Relaxed structures from a DFT study of Al(CH3)3 adsorbed on Al-terminated γ-TiAl(110) precovered with 8.8 CH3 per nm²

They can include metastable forms and reference structures, such as a clean host or a free molecule. Learned potentials proposed many of the starting structures, and made any amorphous part.

A slab (Al49C15H45Ti36), relaxed in rev-vdW-DF2 with the first 48 atoms held:
145
Lattice="12.1905 0 0 -4.0635 11.2331 0 0 0 27.5" pbc="T T F"
Al 0 1.404 6
Al 4.064 1.404 6
Al 8.127 1.404 6
Al 0 4.212 6
Al 4.064 4.212 6
Al 8.127 4.212 6
Al 0 7.021 6
Al 4.064 7.021 6
Al 8.127 7.021 6
Al 0 9.829 6
Al 4.064 9.829 6
Al 8.127 9.829 6
Ti 2.032 0 7.404
Ti 6.095 0 7.404
Ti 10.159 0 7.404
Ti 2.032 2.808 7.404
Ti 6.095 2.808 7.404
Ti 10.159 2.808 7.404
Ti -2.032 5.617 7.404
Ti 2.032 5.617 7.404
Ti 6.095 5.617 7.404
Ti -2.032 8.425 7.404
Ti 2.032 8.425 7.404
Ti 6.095 8.425 7.404
Al 0 1.404 8.808
Al 4.064 1.404 8.808
Al 8.127 1.404 8.808
Al 0 4.212 8.808
Al 4.064 4.212 8.808
Al 8.127 4.212 8.808
Al 0 7.021 8.808
Al 4.064 7.021 8.808
Al 8.127 7.021 8.808
Al 0 9.829 8.808
Al 4.064 9.829 8.808
Al 8.127 9.829 8.808
Ti 2.032 0 10.212
Ti 6.095 0 10.212
Ti 10.159 0 10.212
Ti 2.032 2.808 10.212
Ti 6.095 2.808 10.212
Ti 10.159 2.808 10.212
Ti -2.032 5.617 10.212
Ti 2.032 5.617 10.212
Ti 6.095 5.617 10.212
Ti -2.032 8.425 10.212
Ti 2.032 8.425 10.212
Ti 6.095 8.425 10.212
Al -0.014 1.321 11.649
Al 4.066 1.433 11.617
Al 8.134 1.444 11.636
Al 0.005 4.17 11.601
Al 4.056 4.215 11.582
Al 0.007 7.025 11.578
Al 4.045 7.012 11.627
Al 4.06 9.826 11.587
Al 8.142 9.8 11.565
Al 0.016 9.858 11.607
Al 8.138 4.248 11.698
Al 8.12 7.039 11.718
Ti 6.094 0.124 12.937
Ti 1.974 5.582 12.933
Ti 1.991 8.417 12.948
Ti 1.994 2.707 12.968
Ti 10.208 2.752 12.99
Ti -1.917 5.639 13.004
Ti -1.898 8.438 13.03
Ti -1.971 11.188 13.032
Ti 6.067 2.905 13.062
Ti 6.013 5.649 13.053
Ti 6.009 11.145 13.099
Ti 5.939 8.403 13.17
Al 8.165 9.751 14.109
Al 3.778 9.831 14.241
Al 3.843 4.228 14.255
Al 8.258 6.985 14.543
Al -0.109 1.302 14.588
Al 4.106 1.436 14.572
Al 8.131 1.451 14.583
Al 0.045 4.163 14.552
Al 0.172 7.029 14.632
Al 3.481 6.985 14.722
Al 0.974 9.882 14.93
H 6.512 3.394 14.993
Al 9.235 4.184 15.026
C 5.803 4.295 14.969
H 6.441 5.255 14.984
H -1.465 8.916 14.955
C -2.163 9.825 14.957
H -1.533 10.792 14.964
C 5.447 9.659 15.377
H 6.032 8.715 15.459
H 6.085 10.52 15.636
H 5.459 4.29 16.022
H -2.501 9.814 16.01
H 4.735 9.584 16.232
C 3.948 1.867 16.545
C 0.614 4.007 16.481
C 8.067 7.37 16.53
C -0.057 0.866 16.562
C 7.966 1.131 16.571
H 1.237 3.115 16.615
C -0.258 7.047 16.624
H 3.455 2.838 16.723
H 1.231 4.883 16.731
C 3.891 6.923 16.681
H 7.481 0.168 16.793
H 7.696 8.381 16.763
H 7.728 11.077 16.801
H -0.874 6.17 16.863
H 4.972 6.893 16.895
H -0.81 7.961 16.884
C 0.872 10.015 16.899
H 0.962 0.967 16.969
H 4.944 1.901 17.016
C 8.916 4.222 16.975
H 7.381 6.659 17.018
H 9.05 7.265 17.012
H 3.35 1.113 17.081
H 8.957 1.125 17.051
H 11.482 1.558 17.122
H 7.361 1.909 17.061
H 3.44 6.018 17.126
H -0.222 3.952 17.197
H 0.681 7.005 17.2
H 3.47 7.785 17.225
H 1.372 10.937 17.226
H 7.854 4.22 17.265
H 1.409 9.16 17.337
H -0.142 10.023 17.321
H 9.391 3.343 17.438
H 9.377 5.12 17.407
H -2.475 8.809 18.714
H -0.685 4.736 19.406
H 2.065 6.772 19.436
H -1.177 9.853 19.354
Al -0.481 7.332 19.542
H 1.849 8.539 19.543
C -1.695 8.891 19.49
H 9.887 5.448 19.621
C -1.243 5.551 19.894
C 1.447 7.571 19.879
H -2.237 8.954 20.451
H -1.177 5.36 20.981
H 1.621 7.52 20.97

A slab (Al49C15H45Ti36), relaxed in rev-vdW-DF2 with the first 48 atoms held:
145
Lattice="12.1905 0 0 -4.0635 11.2331 0 0 0 27.5" pbc="T T F"
Al 0 1.404 6
Al 4.064 1.404 6
Al 8.127 1.404 6
Al 0 4.212 6
Al 4.064 4.212 6
Al 8.127 4.212 6
Al 0 7.021 6
Al 4.064 7.021 6
Al 8.127 7.021 6
Al 0 9.829 6
Al 4.064 9.829 6
Al 8.127 9.829 6
Ti 2.032 0 7.404
Ti 6.095 0 7.404
Ti 10.159 0 7.404
Ti 2.032 2.808 7.404
Ti 6.095 2.808 7.404
Ti 10.159 2.808 7.404
Ti -2.032 5.617 7.404
Ti 2.032 5.617 7.404
Ti 6.095 5.617 7.404
Ti -2.032 8.425 7.404
Ti 2.032 8.425 7.404
Ti 6.095 8.425 7.404
Al 0 1.404 8.808
Al 4.064 1.404 8.808
Al 8.127 1.404 8.808
Al 0 4.212 8.808
Al 4.064 4.212 8.808
Al 8.127 4.212 8.808
Al 0 7.021 8.808
Al 4.064 7.021 8.808
Al 8.127 7.021 8.808
Al 0 9.829 8.808
Al 4.064 9.829 8.808
Al 8.127 9.829 8.808
Ti 2.032 0 10.212
Ti 6.095 0 10.212
Ti 10.159 0 10.212
Ti 2.032 2.808 10.212
Ti 6.095 2.808 10.212
Ti 10.159 2.808 10.212
Ti -2.032 5.617 10.212
Ti 2.032 5.617 10.212
Ti 6.095 5.617 10.212
Ti -2.032 8.425 10.212
Ti 2.032 8.425 10.212
Ti 6.095 8.425 10.212
Al -0.006 1.374 11.596
Al 8.136 1.465 11.649
Al 0.025 4.218 11.596
Al 4.054 4.183 11.569
Al 4.059 6.99 11.597
Al 8.121 6.983 11.65
Al 4.09 9.832 11.596
Al 8.115 9.797 11.569
Al 4.056 1.367 11.657
Al 8.132 4.228 11.685
Al 0.008 7.082 11.652
Al 0.004 9.843 11.687
Ti 10.152 0.007 12.928
Ti 2.027 5.622 12.93
Ti 6.19 0.043 12.998
Ti 1.982 2.705 12.963
Ti 6.032 2.827 13.021
Ti 10.263 2.857 12.991
Ti 6.004 5.564 13.044
Ti -1.942 5.661 13.001
Ti 6.053 8.317 12.969
Ti -2.102 8.439 13.023
Ti 2.138 8.472 12.994
Ti -2.129 11.176 13.038
Al 3.858 4.16 14.237
Al 7.92 9.777 14.237
Al 4.078 1.349 14.543
Al -0.21 1.36 14.621
Al 8.377 1.484 14.554
Al 0.131 4.201 14.57
Al 3.842 6.97 14.633
Al 8.13 6.972 14.555
Al 0.258 7.102 14.551
Al 4.187 9.816 14.56
C 5.828 4.182 14.942
C -2.297 9.809 14.941
H 6.516 3.278 14.959
H 6.483 5.13 14.959
H -1.607 8.907 14.96
H -1.644 10.758 14.957
Al 9.409 4.214 15.133
Al 1.282 9.841 15.14
H 5.474 4.183 15.993
H -2.653 9.813 15.991
C 7.782 1.49 16.483
C 3.877 1.71 16.526
C 0.642 4.113 16.518
C -0.355 7.122 16.47
C 4.715 9.712 16.5
C -0.145 0.934 16.583
H -1.023 6.27 16.648
C 3.922 6.546 16.597
C 7.965 7.294 16.567
H 5.312 8.801 16.649
H 7.123 0.631 16.659
H 3.349 2.66 16.713
H 1.232 3.201 16.683
H 5.353 10.574 16.744
H 7.236 2.395 16.777
H 1.281 4.974 16.758
H 3.498 5.551 16.82
H -0.895 8.034 16.755
H 7.42 8.232 16.755
H 7.548 11.176 16.798
H 0.88 0.949 16.989
H 3.293 0.923 17.027
H 4.86 1.763 17.018
H 7.405 6.466 17.031
H 4.951 6.567 16.99
H 8.977 7.349 17
H 8.653 1.388 17.148
C 9.159 4.283 17.091
H 0.505 7.018 17.149
C 1.015 9.924 17.098
H 11.453 1.667 17.155
H -0.203 4.104 17.222
H 3.333 7.278 17.174
H 3.878 9.69 17.214
H 8.105 4.306 17.404
H -0.043 9.955 17.397
H 9.618 3.391 17.544
H 9.649 5.17 17.515
H 1.501 10.816 17.518
H 1.465 9.034 17.564
H 8.035 10.125 18.941
H 6.345 9.558 18.957
H 5.711 6.264 19.235
H -1.649 7.961 19.203
H 7.061 5.113 19.423
Al 7.968 7.563 19.434
C 7.333 9.428 19.427
H -1.957 6.234 19.504
C 6.679 6.099 19.733
C -2.299 7.253 19.743
H 7.232 9.774 20.472
H 6.462 6.02 20.813
H -2.093 7.407 20.818

A slab (Al49C15H45Ti36), relaxed in rev-vdW-DF2 with the first 48 atoms held:
145
Lattice="12.1905 0 0 -4.0635 11.2331 0 0 0 27.5" pbc="T T F"
Al 0 1.404 6
Al 4.064 1.404 6
Al 8.127 1.404 6
Al 0 4.212 6
Al 4.064 4.212 6
Al 8.127 4.212 6
Al 0 7.021 6
Al 4.064 7.021 6
Al 8.127 7.021 6
Al 0 9.829 6
Al 4.064 9.829 6
Al 8.127 9.829 6
Ti 2.032 0 7.404
Ti 6.095 0 7.404
Ti 10.159 0 7.404
Ti 2.032 2.808 7.404
Ti 6.095 2.808 7.404
Ti 10.159 2.808 7.404
Ti -2.032 5.617 7.404
Ti 2.032 5.617 7.404
Ti 6.095 5.617 7.404
Ti -2.032 8.425 7.404
Ti 2.032 8.425 7.404
Ti 6.095 8.425 7.404
Al 0 1.404 8.808
Al 4.064 1.404 8.808
Al 8.127 1.404 8.808
Al 0 4.212 8.808
Al 4.064 4.212 8.808
Al 8.127 4.212 8.808
Al 0 7.021 8.808
Al 4.064 7.021 8.808
Al 8.127 7.021 8.808
Al 0 9.829 8.808
Al 4.064 9.829 8.808
Al 8.127 9.829 8.808
Ti 2.032 0 10.212
Ti 6.095 0 10.212
Ti 10.159 0 10.212
Ti 2.032 2.808 10.212
Ti 6.095 2.808 10.212
Ti 10.159 2.808 10.212
Ti -2.032 5.617 10.212
Ti 2.032 5.617 10.212
Ti 6.095 5.617 10.212
Ti -2.032 8.425 10.212
Ti 2.032 8.425 10.212
Ti 6.095 8.425 10.212
Al 0.03 1.421 11.608
Al 4.036 1.435 11.593
Al 0.001 4.207 11.572
Al 4.07 4.23 11.569
Al 8.132 4.198 11.646
Al -0.021 7.018 11.618
Al 8.148 7.013 11.628
Al -0.032 9.826 11.624
Al 8.164 9.819 11.556
Al 8.109 1.364 11.68
Al 4.072 7.024 11.71
Al 4.065 9.828 11.682
Ti 10.261 0.052 12.942
Ti 5.918 0.05 12.982
Ti 2 2.774 13.045
Ti 10.165 2.815 13.031
Ti -2.025 5.603 13.048
Ti 1.955 5.666 12.987
Ti 1.929 8.411 13.034
Ti 6.142 8.396 13.011
Ti 6.106 2.799 13.068
Ti 6.157 5.578 13.099
Ti -2.009 8.399 13.117
Ti -2.026 11.217 13.063
Al 3.922 4.181 14.125
Al 0.162 4.207 14.235
Al 8.012 9.836 14.159
Al 4.04 1.427 14.399
H -2.163 6.982 14.351
H 3.362 9.367 14.383
Al 8.286 1.327 14.495
Al -0.026 1.365 14.532
Al 8.003 7.09 14.632
Al -0.019 6.984 14.688
C 2.431 9.898 14.717
H 2.744 10.991 14.723
C 10.434 4.165 14.784
Al 8.366 4.3 14.773
H 2.985 7.687 14.779
Al 0.312 9.853 14.792
H 2.627 5.951 14.868
C 2.126 6.984 14.868
H 10.27 3.02 14.962
H 6.363 3.115 14.997
C 5.723 4.08 14.985
H 6.353 5.061 15.033
Al 5.157 7.19 15.099
H -1.738 8.929 15.138
C -2.382 9.861 15.053
H -1.746 10.806 15.092
Al 5.497 9.934 15.168
Al 2.114 2.698 15.759
H 10.501 4.466 15.839
H 2.361 9.701 15.798
H 1.854 7.072 15.933
H 5.402 4.075 16.042
H -2.815 9.882 16.072
C 7.747 1.217 16.459
H 4.756 1.4 16.508
C -0.016 1.181 16.587
C -0.496 6.764 16.642
C 8.157 7.496 16.61
H 7.311 0.249 16.736
C 3.772 1.848 16.741
H 7.008 1.991 16.707
H 11.678 0.212 16.758
C 8.267 4.285 16.788
H -1.153 5.904 16.831
H 7.942 8.555 16.825
C 0.274 9.873 16.812
H 3.978 5.66 16.888
C 4.581 6.581 16.914
H 9.164 7.282 16.993
H -1.036 7.646 17.012
H 8.616 1.372 17.116
H -0.64 1.95 17.071
H 0.917 1.119 17.178
H 8.807 3.411 17.177
H 0.437 4.149 17.209
H 8.799 5.173 17.154
H 7.453 6.909 17.215
H 0.736 8.95 17.194
C 5.39 9.884 17.165
H 0.891 10.705 17.182
H 4.027 2.775 17.286
C 1.494 3.848 17.263
H 7.27 4.288 17.252
H 2.088 4.774 17.334
H 0.379 6.634 17.299
H -0.714 9.957 17.288
H 3.981 7.35 17.425
H 3.315 1.151 17.463
H 4.355 9.7 17.497
H 5.457 6.381 17.551
H 6.006 9.07 17.573
H 5.714 10.823 17.635
H 1.624 3.306 18.216

A slab (Al49C15H45Ti36), relaxed in rev-vdW-DF2 with the first 48 atoms held:
145
Lattice="12.1905 0 0 -4.0635 11.2331 0 0 0 27.5" pbc="T T F"
Al 0 1.404 6
Al 4.064 1.404 6
Al 8.127 1.404 6
Al 0 4.212 6
Al 4.064 4.212 6
Al 8.127 4.212 6
Al 0 7.021 6
Al 4.064 7.021 6
Al 8.127 7.021 6
Al 0 9.829 6
Al 4.064 9.829 6
Al 8.127 9.829 6
Ti 2.032 0 7.404
Ti 6.095 0 7.404
Ti 10.159 0 7.404
Ti 2.032 2.808 7.404
Ti 6.095 2.808 7.404
Ti 10.159 2.808 7.404
Ti -2.032 5.617 7.404
Ti 2.032 5.617 7.404
Ti 6.095 5.617 7.404
Ti -2.032 8.425 7.404
Ti 2.032 8.425 7.404
Ti 6.095 8.425 7.404
Al 0 1.404 8.808
Al 4.064 1.404 8.808
Al 8.127 1.404 8.808
Al 0 4.212 8.808
Al 4.064 4.212 8.808
Al 8.127 4.212 8.808
Al 0 7.021 8.808
Al 4.064 7.021 8.808
Al 8.127 7.021 8.808
Al 0 9.829 8.808
Al 4.064 9.829 8.808
Al 8.127 9.829 8.808
Ti 2.032 0 10.212
Ti 6.095 0 10.212
Ti 10.159 0 10.212
Ti 2.032 2.808 10.212
Ti 6.095 2.808 10.212
Ti 10.159 2.808 10.212
Ti -2.032 5.617 10.212
Ti 2.032 5.617 10.212
Ti 6.095 5.617 10.212
Ti -2.032 8.425 10.212
Ti 2.032 8.425 10.212
Ti 6.095 8.425 10.212
Al -0.007 1.395 11.579
Al 0.029 4.238 11.597
Al 4.048 4.183 11.581
Al 4.065 6.989 11.598
Al 8.12 6.973 11.638
Al 0.014 7.102 11.649
Al 4.088 9.836 11.602
Al 8.115 9.803 11.552
Al 4.06 1.345 11.669
Al 8.123 1.446 11.669
Al 8.128 4.214 11.689
Al 0.007 9.849 11.712
Ti 10.182 0.006 12.913
Ti 6.075 8.311 12.935
Ti 1.984 2.749 12.963
Ti 6.017 2.796 13.011
Ti 10.275 2.859 12.985
Ti -1.944 5.679 12.985
Ti 2.026 5.676 12.957
Ti -2.123 8.452 12.999
Ti 2.183 8.462 13.034
Ti -2.17 11.215 13.007
Ti 6.013 5.546 13.05
Ti 2.145 11.214 13.079
Al 7.922 9.783 14.228
Al 3.855 4.177 14.26
Al 3.927 1.423 14.498
Al 8.46 1.489 14.53
Al 0.077 4.227 14.549
Al 0.074 7.1 14.513
Al -0.243 1.37 14.638
Al 8.147 6.969 14.551
Al 4.37 9.812 14.591
Al 3.96 7.002 14.656
H 6.509 3.244 14.945
C 5.845 4.164 14.937
H -1.585 8.938 14.906
C -2.294 9.827 14.906
H -1.654 10.778 14.908
H 6.524 5.096 14.955
Al 9.382 4.238 15.101
Al 1.741 9.216 15.438
H 5.498 4.17 15.99
H -2.626 9.82 15.964
C 7.709 1.439 16.399
H 6.991 0.617 16.505
C 3.958 1.254 16.517
C 0.678 4.176 16.472
C -0.4 7.189 16.487
C 7.992 7.338 16.535
C 4.888 9.761 16.544
C -0.084 0.989 16.604
H 1.301 3.281 16.609
C 4.064 6.53 16.614
H 7.207 2.367 16.701
H 1.305 5.054 16.684
H -1.108 6.365 16.651
H 7.495 8.301 16.735
H 5.437 8.825 16.715
H 5.585 10.595 16.713
H 3.547 5.58 16.834
H -0.901 8.117 16.795
H 3.627 0.266 16.866
H 4.966 1.465 16.908
H 3.244 2.018 16.868
H 7.673 11.215 16.863
H 0.958 1.057 16.953
H 5.107 6.432 16.956
H 7.396 6.567 17.049
H 8.984 7.363 17.009
H 8.533 1.256 17.108
C 9.111 4.262 17.063
H 11.513 1.709 17.191
H -0.137 4.145 17.211
H 0.457 7.026 17.156
H 3.59 7.295 17.248
H 4.093 9.829 17.298
H 8.055 4.312 17.366
C 1.506 9.545 17.366
H 9.54 3.345 17.498
H 9.622 5.126 17.512
H 0.447 9.604 17.653
H 1.995 10.471 17.693
H 1.949 8.712 17.937
H 4.168 4.124 18.698
H 2.443 3.688 18.796
H 1.639 0.436 19.141
H 6.552 1.743 19.109
C 3.431 3.518 19.253
H -1.128 10.456 19.311
Al 3.955 1.621 19.378
C 2.595 0.218 19.643
H 6.099 0.184 19.837
C 5.846 1.254 19.8
H 3.389 3.95 20.269
H 2.368 0.119 20.719
H 6.064 1.669 20.8

A slab (Al49C15H45Ti36), relaxed in rev-vdW-DF2 with the first 48 atoms held:
145
Lattice="12.1905 0 0 -4.0635 11.2331 0 0 0 27.5" pbc="T T F"
Al 0 1.404 6
Al 4.064 1.404 6
Al 8.127 1.404 6
Al 0 4.212 6
Al 4.064 4.212 6
Al 8.127 4.212 6
Al 0 7.021 6
Al 4.064 7.021 6
Al 8.127 7.021 6
Al 0 9.829 6
Al 4.064 9.829 6
Al 8.127 9.829 6
Ti 2.032 0 7.404
Ti 6.095 0 7.404
Ti 10.159 0 7.404
Ti 2.032 2.808 7.404
Ti 6.095 2.808 7.404
Ti 10.159 2.808 7.404
Ti -2.032 5.617 7.404
Ti 2.032 5.617 7.404
Ti 6.095 5.617 7.404
Ti -2.032 8.425 7.404
Ti 2.032 8.425 7.404
Ti 6.095 8.425 7.404
Al 0 1.404 8.808
Al 4.064 1.404 8.808
Al 8.127 1.404 8.808
Al 0 4.212 8.808
Al 4.064 4.212 8.808
Al 8.127 4.212 8.808
Al 0 7.021 8.808
Al 4.064 7.021 8.808
Al 8.127 7.021 8.808
Al 0 9.829 8.808
Al 4.064 9.829 8.808
Al 8.127 9.829 8.808
Ti 2.032 0 10.212
Ti 6.095 0 10.212
Ti 10.159 0 10.212
Ti 2.032 2.808 10.212
Ti 6.095 2.808 10.212
Ti 10.159 2.808 10.212
Ti -2.032 5.617 10.212
Ti 2.032 5.617 10.212
Ti 6.095 5.617 10.212
Ti -2.032 8.425 10.212
Ti 2.032 8.425 10.212
Ti 6.095 8.425 10.212
Al -0.019 1.381 11.636
Al 8.144 1.393 11.612
Al 0.006 4.189 11.563
Al 4.06 4.185 11.579
Al 8.126 4.258 11.649
Al 0.026 7.032 11.625
Al 4.057 7.028 11.575
Al 4.068 9.833 11.577
Al 4.056 1.397 11.697
Al 8.113 7.037 11.676
Al 8.11 9.795 11.689
Al 0.003 9.869 11.696
Ti 6.149 2.849 12.947
Ti -1.97 5.587 12.948
Ti 6.013 5.656 12.943
Ti 6.153 0.073 13.022
Ti 10.128 2.782 12.987
Ti 2.061 5.56 12.964
Ti 2.035 8.438 13.011
Ti 1.942 0.016 13.052
Ti 1.981 2.769 13.069
Ti -1.969 8.384 13.066
Ti 6.051 8.427 13.132
Ti 6.09 11.192 13.139
Al -0.048 4.209 14.203
Al 4.076 4.191 14.234
Al 3.963 9.815 14.177
Al 3.916 6.959 14.293
Al 8.303 4.264 14.521
Al 0.088 6.918 14.513
Al 8.181 1.508 14.602
Al -0.135 1.494 14.718
Al 8.456 9.723 14.67
H 2.842 0.568 14.779
C 2.05 1.385 14.875
H 2.648 2.38 14.898
H 6.463 5.871 14.939
C 5.961 6.881 14.924
H 6.829 7.613 14.896
H 1.43 8.966 14.902
C 2.074 9.913 14.921
H 1.372 10.805 14.904
Al 9.598 6.94 15.213
Al -1.022 9.457 15.15
Al 5.461 2.057 15.266
C 5.584 9.975 15.317
H 6.175 10.924 15.355
H 6.205 9.173 15.71
H 1.805 1.313 15.95
H 5.607 6.95 15.972
H 2.416 9.905 15.972
H 4.853 10.13 16.141
H 1.68 6.244 16.307
C 7.715 4.475 16.458
C 0.702 6.721 16.48
C 8.141 1.168 16.618
C -0.436 2.083 16.637
H 6.79 3.91 16.639
H 10.771 2.569 16.728
C 8.217 9.759 16.69
H 7.518 5.505 16.779
H 7.572 0.28 16.941
H 0.326 2.841 16.9
H 0.789 7.713 16.949
H 3.675 8.103 16.871
H 9.179 1.032 16.96
C -0.516 9.986 16.997
H 7.572 10.576 17.037
H 8.495 4.072 17.123
H 0.04 6.069 17.066
H 7.782 8.822 17.072
C 4.931 1.843 17.156
H 7.737 2.012 17.19
H 3.64 4.806 17.216
C 9.645 6.788 17.199
H -3.006 9.875 17.199
H 0.567 10.057 17.168
H 3.839 1.875 17.285
H -0.954 10.954 17.279
H -0.377 1.295 17.405
H 9.983 5.779 17.482
H 5.313 0.923 17.617
H -1.835 7.509 17.626
H 5.338 2.695 17.724
H 8.677 6.958 17.691
H -0.903 9.238 17.706
C 3.447 8.153 17.955
H 2.281 4.049 18.076
C 3.051 4.835 18.153
H 3 9.142 18.155
Al 2.28 6.627 18.485
H 4.418 8.129 18.481
H 3.736 4.53 18.963
H 0.41 7.866 19.79
H 0.157 6.11 19.889
C 0.928 6.898 19.889
H 1.392 6.888 20.89

A slab (Al49C15H45Ti36), relaxed in rev-vdW-DF2 with the first 48 atoms held:
145
Lattice="12.1905 0 0 -4.0635 11.2331 0 0 0 27.5" pbc="T T F"
Al 0 1.404 6
Al 4.064 1.404 6
Al 8.127 1.404 6
Al 0 4.212 6
Al 4.064 4.212 6
Al 8.127 4.212 6
Al 0 7.021 6
Al 4.064 7.021 6
Al 8.127 7.021 6
Al 0 9.829 6
Al 4.064 9.829 6
Al 8.127 9.829 6
Ti 2.032 0 7.404
Ti 6.095 0 7.404
Ti 10.159 0 7.404
Ti 2.032 2.808 7.404
Ti 6.095 2.808 7.404
Ti 10.159 2.808 7.404
Ti -2.032 5.617 7.404
Ti 2.032 5.617 7.404
Ti 6.095 5.617 7.404
Ti -2.032 8.425 7.404
Ti 2.032 8.425 7.404
Ti 6.095 8.425 7.404
Al 0 1.404 8.808
Al 4.064 1.404 8.808
Al 8.127 1.404 8.808
Al 0 4.212 8.808
Al 4.064 4.212 8.808
Al 8.127 4.212 8.808
Al 0 7.021 8.808
Al 4.064 7.021 8.808
Al 8.127 7.021 8.808
Al 0 9.829 8.808
Al 4.064 9.829 8.808
Al 8.127 9.829 8.808
Ti 2.032 0 10.212
Ti 6.095 0 10.212
Ti 10.159 0 10.212
Ti 2.032 2.808 10.212
Ti 6.095 2.808 10.212
Ti 10.159 2.808 10.212
Ti -2.032 5.617 10.212
Ti 2.032 5.617 10.212
Ti 6.095 5.617 10.212
Ti -2.032 8.425 10.212
Ti 2.032 8.425 10.212
Ti 6.095 8.425 10.212
Al -0.006 1.37 11.595
Al 8.137 1.465 11.646
Al 0.024 4.215 11.592
Al 4.051 4.184 11.569
Al 4.054 6.988 11.6
Al 0.012 7.08 11.637
Al 4.086 9.828 11.597
Al 8.12 9.797 11.57
Al 4.055 1.373 11.656
Al 8.136 4.231 11.687
Al 8.124 6.989 11.658
Al 0.006 9.847 11.682
Ti 2.013 5.62 12.939
Ti 6.086 11.231 12.929
Ti 6.189 0.047 12.985
Ti 1.974 2.707 12.966
Ti 6.035 2.831 13.021
Ti 10.261 2.847 12.987
Ti 6.004 5.565 13.04
Ti -1.924 5.668 12.996
Ti 6.043 8.319 12.967
Ti -2.078 8.443 13.031
Ti 2.12 8.459 12.995
Ti -2.124 11.18 13.042
Al 3.856 4.163 14.234
Al 7.925 9.776 14.237
Al 4.074 1.359 14.538
Al 8.142 6.972 14.541
Al -0.229 1.35 14.635
Al 8.37 1.48 14.55
Al 0.103 4.201 14.576
Al 3.824 6.966 14.638
Al 0.213 7.092 14.588
Al 4.166 9.812 14.564
C 5.825 4.188 14.939
C -2.3 9.809 14.946
H 6.514 3.285 14.958
H 6.477 5.138 14.959
H -1.607 8.904 14.959
H -1.65 10.76 14.963
Al 9.358 4.232 15.091
Al 1.233 9.857 15.09
H 5.469 4.188 15.988
H -2.648 9.805 15.999
C 7.792 1.487 16.483
C 3.871 1.764 16.514
C 0.613 4.085 16.522
C 7.95 7.365 16.518
C 4.694 9.701 16.506
C -0.165 0.917 16.599
C 3.906 6.538 16.602
C -0.298 7.12 16.559
H 7.156 0.616 16.674
H 3.349 2.72 16.685
H 1.205 3.173 16.682
H 7.46 8.336 16.703
H 5.298 8.796 16.657
H 7.23 2.384 16.772
H 1.246 4.945 16.784
H 3.468 5.547 16.818
H -0.934 6.253 16.776
H -0.839 8.037 16.828
H 5.32 10.568 16.757
H 7.538 11.153 16.809
H 0.857 0.941 17.011
H 3.279 0.99 17.026
H 4.853 1.818 17.009
C 9.063 4.341 17.038
H 4.933 6.547 17.001
H 7.338 6.605 17.027
H 8.935 7.385 17.009
C 0.974 9.991 17.039
H 8.672 1.413 17.14
H 11.422 1.644 17.168
H -0.24 4.059 17.216
H 0.625 7.051 17.158
H 3.324 7.276 17.177
H 3.85 9.668 17.211
H 8.003 4.37 17.331
H -0.079 10.018 17.349
H 9.537 5.247 17.438
H 1.454 10.899 17.429
H 9.522 3.471 17.532
H 1.445 9.122 17.523
H -2.468 8.813 18.731
H 2.053 6.873 19.352
H -1.188 9.883 19.367
H -0.697 4.78 19.468
C -1.705 8.923 19.521
Al -0.489 7.372 19.634
H 9.88 5.487 19.737
H 1.832 8.6 19.735
C 1.448 7.588 19.934
C -1.243 5.588 19.981
H -2.268 9.009 20.467
H 1.663 7.367 20.995
H -1.142 5.385 21.063
